Calculated properties

Compound	System	Functional	Remark	Result
gaseous Ru(MeCp)2	name: bis(methylcyclopentadienyl)ruthenium	binary-encounter-Bethe (BEB) theory on G0W0 levels//ωB97X-D3(BJ)	not checked against measurements	electron-impact ionization rate coefficient (Maxwellian electrons, kT = 2 eV) 2.6e-15 m³/s; electron-impact ionization rate coefficient (Maxwellian electrons, kT = 3 eV) 1.4e-14 m³/s; electron-impact ionization rate coefficient (Maxwellian electrons, kT = 5 eV) 7e-14 m³/s; electron-impact ionization rate coefficient (Maxwellian electrons, kT = 10 eV) 3e-13 m³/s
gaseous AlMe2(NC4H8)	name: dimethyl(pyrrolidino)aluminium	binary-encounter-Bethe (BEB) theory on Hartree-Fock orbitals with an ωB97M-V threshold	not checked against measurements	electron-impact ionization rate coefficient (Maxwellian electrons, kT = 2 eV) 6.1e-16 m³/s; electron-impact ionization rate coefficient (Maxwellian electrons, kT = 3 eV) 4.4e-15 m³/s; electron-impact ionization rate coefficient (Maxwellian electrons, kT = 5 eV) 2.8e-14 m³/s; electron-impact ionization rate coefficient (Maxwellian electrons, kT = 10 eV) 1.5e-13 m³/s
gaseous RhCl2Br	name: bromodichlororhodium	binary-encounter-Bethe (BEB) theory on G0W0 levels//ωB97X-D3(BJ)	not checked against measurements; a ground state's spin is unsure	electron-impact ionization rate coefficient (Maxwellian electrons, kT = 2 eV) 4.5e-16 m³/s; electron-impact ionization rate coefficient (Maxwellian electrons, kT = 3 eV) 3.8e-15 m³/s; electron-impact ionization rate coefficient (Maxwellian electrons, kT = 5 eV) 2.5e-14 m³/s; electron-impact ionization rate coefficient (Maxwellian electrons, kT = 10 eV) 1.2e-13 m³/s
gaseous Fe(CO)4(PF3)	name: tetracarbonyl(trifluorophosphine)iron	binary-encounter-Bethe (BEB) theory on Hartree-Fock orbitals with an ωB97M-V threshold	not checked against measurements; its ionization threshold is unsure	electron-impact ionization rate coefficient (Maxwellian electrons, kT = 2 eV) 2.2e-16 m³/s; electron-impact ionization rate coefficient (Maxwellian electrons, kT = 3 eV) 1.6e-15 m³/s; electron-impact ionization rate coefficient (Maxwellian electrons, kT = 5 eV) 1.1e-14 m³/s; electron-impact ionization rate coefficient (Maxwellian electrons, kT = 10 eV) 7.6e-14 m³/s
gaseous VCl3(NEt2)	name: trichloro(diethylamido)vanadium	binary-encounter-Bethe (BEB) theory on G0W0 levels//ωB97X-D3(BJ)	not checked against measurements	electron-impact ionization rate coefficient (Maxwellian electrons, kT = 2 eV) 5.3e-16 m³/s; electron-impact ionization rate coefficient (Maxwellian electrons, kT = 3 eV) 4.9e-15 m³/s; electron-impact ionization rate coefficient (Maxwellian electrons, kT = 5 eV) 3.5e-14 m³/s; electron-impact ionization rate coefficient (Maxwellian electrons, kT = 10 eV) 1.9e-13 m³/s
gaseous Hf(MeCp)(NMe2)2	name: bis(dimethylamido)(methylcyclopentadienyl)hafnium	binary-encounter-Bethe (BEB) theory on G0W0 levels//ωB97X-D3(BJ)	not checked against measurements	electron-impact ionization rate coefficient (Maxwellian electrons, kT = 2 eV) 3.4e-15 m³/s; electron-impact ionization rate coefficient (Maxwellian electrons, kT = 3 eV) 1.6e-14 m³/s; electron-impact ionization rate coefficient (Maxwellian electrons, kT = 5 eV) 7.3e-14 m³/s; electron-impact ionization rate coefficient (Maxwellian electrons, kT = 10 eV) 3.1e-13 m³/s
gaseous HtBu-amd	name: N,N'-di-tert-butylacetamidine	binary-encounter-Bethe (BEB) theory on G0W0 levels//ωB97X-D3(BJ)	not checked against measurements	electron-impact ionization rate coefficient (Maxwellian electrons, kT = 2 eV) 9.2e-16 m³/s; electron-impact ionization rate coefficient (Maxwellian electrons, kT = 3 eV) 6.9e-15 m³/s; electron-impact ionization rate coefficient (Maxwellian electrons, kT = 5 eV) 4.4e-14 m³/s; electron-impact ionization rate coefficient (Maxwellian electrons, kT = 10 eV) 2.3e-13 m³/s
gaseous MnI(CO)	name: carbonyliodomanganese	binary-encounter-Bethe (BEB) theory on G0W0 levels//ωB97X-D3(BJ)	not checked against measurements	electron-impact ionization rate coefficient (Maxwellian electrons, kT = 2 eV) 7.5e-16 m³/s; electron-impact ionization rate coefficient (Maxwellian electrons, kT = 3 eV) 4.7e-15 m³/s; electron-impact ionization rate coefficient (Maxwellian electrons, kT = 5 eV) 2.4e-14 m³/s; electron-impact ionization rate coefficient (Maxwellian electrons, kT = 10 eV) 1e-13 m³/s
gaseous Mo(EtCp)2H	name: bis(ethylcyclopentadienyl)hydridomolybdenum	binary-encounter-Bethe (BEB) theory on G0W0 levels//ωB97X-D3(BJ)	not checked against measurements	electron-impact ionization rate coefficient (Maxwellian electrons, kT = 2 eV) 3.3e-15 m³/s; electron-impact ionization rate coefficient (Maxwellian electrons, kT = 3 eV) 1.7e-14 m³/s; electron-impact ionization rate coefficient (Maxwellian electrons, kT = 5 eV) 8.2e-14 m³/s; electron-impact ionization rate coefficient (Maxwellian electrons, kT = 10 eV) 3.5e-13 m³/s
gaseous RuMeCl2	name: dichloro(methyl)ruthenium	binary-encounter-Bethe (BEB) theory on Hartree-Fock orbitals with an ωB97M-V threshold	not checked against measurements	electron-impact ionization rate coefficient (Maxwellian electrons, kT = 2 eV) 2.5e-16 m³/s; electron-impact ionization rate coefficient (Maxwellian electrons, kT = 3 eV) 2.3e-15 m³/s; electron-impact ionization rate coefficient (Maxwellian electrons, kT = 5 eV) 1.7e-14 m³/s
gaseous RuMe	name: methylruthenium	binary-encounter-Bethe (BEB) theory on Hartree-Fock orbitals with an ωB97M-V threshold	not checked against measurements	electron-impact ionization rate coefficient (Maxwellian electrons, kT = 2 eV) 9e-16 m³/s; electron-impact ionization rate coefficient (Maxwellian electrons, kT = 3 eV) 4.8e-15 m³/s; electron-impact ionization rate coefficient (Maxwellian electrons, kT = 5 eV) 2.2e-14 m³/s
gaseous SeO2Br2	name: dibromodioxoselenium	binary-encounter-Bethe (BEB) theory on G0W0 levels//ωB97X-D3(BJ)	not checked against measurements	electron-impact ionization rate coefficient (Maxwellian electrons, kT = 2 eV) 2.1e-16 m³/s; electron-impact ionization rate coefficient (Maxwellian electrons, kT = 3 eV) 2.2e-15 m³/s; electron-impact ionization rate coefficient (Maxwellian electrons, kT = 5 eV) 1.6e-14 m³/s; electron-impact ionization rate coefficient (Maxwellian electrons, kT = 10 eV) 9.1e-14 m³/s